CaCuPt2O6 (Cmmm), start: r²SCAN+U | G0W0 from r²SCAN+U | QP energy gap E_g (G0W0, r2SCAN+U starting point): 1.84 eV | spin-conserving E_g^dir (G0W0/r²SCAN+U): 2.13 eV | CBM exchange splitting (G0W0, r²SCAN+U starting point): 0.00 eV | exchange splitting of the valence band maximum from G₀W₀ on top of r²SCAN+U: 0.00 eV
GaVO4 (Cmcm) | r²SCAN+U | static relative permittivity: 10
Sc4In4N (P4/mmm) | DFT (r2SCAN) | phonon-limited resistivity at room temperature along the most conductive direction (r2SCAN): 24.81 μΩ cm | ratio of the largest to the smallest principal resistivity calculated with r2SCAN: 1.05 | r2SCAN electron-phonon resistivity at 77 K in the Ziman approximation: 3.93 μΩ cm | r2SCAN relative temperature coefficient of the electron-phonon resistivity, d(ln ρ)/dT, at room temperature: 0.366 % per K | Drude mean free time of electrons at room temperature from the r2SCAN functional: 20.0 fs | intraband plasma energy at the r2SCAN level: 3.12 eV
RbMn4O8 (Cm), temperature: 300 | hybrid DFT (HSE06) (remark: without scattering by spins) | phonon thermal conductivity in the direction of highest conductivity at room temperature from HSE06 Boltzmann transport calculations: 24.21 W/(m·K) | average isotopically pure lattice thermal conductivity at room temperature (BTE, HSE06): 10.97 W/(m·K) | κ_ph(300 K) along a from HSE06 Boltzmann transport calculations: 3.35 W/(m·K) | lattice thermal conductivity κ_b at room temperature from HSE06 BTE calculations: 24.21 W/(m·K) | BTE-predicted c-direction phonon thermal conductivity κ_ph at room temperature in HSE06: 5.19 W/(m·K)
CsAlS2 (C2/c), (001) surface plane | DFT (r2SCAN) | surface energy: 0.2 J/m²
Ta3ReC2 (P4mm) | DFT (r2SCAN) | atomic volume: 13 A^3/atom
LaRh3O6 (Cmcm) | DFT (r2SCAN) | atomic volume: 13 A^3/atom
L12 ScAl3 (Pm-3m) | DFT (r2SCAN) | rms electron velocity at the Fermi level: 8.86 10⁵ m/s | intraband plasma frequency for a-axis polarisation: 5.94 eV | ω_p (E ∥ b): 5.94 eV | unscreened plasma frequency along c: 5.94 eV
InAl2BiSb2 (Imm2) | r²SCAN+rVV10 | maximum phonon frequency ω_max at the Gamma point (no NAC): 322 cm⁻¹ | IR intensity ratio I_max/ΣI: 31 % | integrated molar absorption coefficient of the strongest IR line: 347 km/mol per formula unit | total IR intensity per unit volume: 5.93 km/mol per Å³
Na2CaMg3Al2S8 (P1), (1-10) surface | DFT (r2SCAN) | surface energy: 0.5 J/m²
LiTaO3 (Pnma) | r²SCANh | electronic contribution to the dielectric constant: 4.36 | lowest zone-center optical phonon frequency: -39 cm⁻¹ | ω_max(Γ) with LO–TO splitting: 912 cm⁻¹; vs lab value: LiTaO3 (R3c): electronic permittivity 4.75 (single crystal, at 500 nm, along c, square of index near 500 nm, not long-wavelength limit)
Cu2SiSe2S (Cmc21) | DFT (r2SCAN) | B_0: 77 GPa